Computed values

We ran r2SCAN on the (10-1) surface of Ag3F8 in P21/c (ending in AgF3 over half a plane of F and Ag, from the bulk band edges) and found that its electron affinity χ is 7.90 eV.
When the (100) surface of AgAl5Se8 in P-42m (ending in half a plane of AgAl2 over 2 Se, from the bulk band edges) is calculated with r2SCAN+rVV10, the electron affinity χ is 4.21 eV.
We ran r2SCAN+rVV10 on a (1 1 1)-oriented surface of orthorhombic La3InTe6 in No. 36 (Te-terminated, with In beneath, from the bulk band edges) and found that its electron affinity χ is 3.94 eV.
We ran r2SCAN+U on the (001) surface of Ba2NiF6 in I4/mmm (ending in F over Ba, from the bulk band edges) and found that its electron affinity χ is 1.69 eV.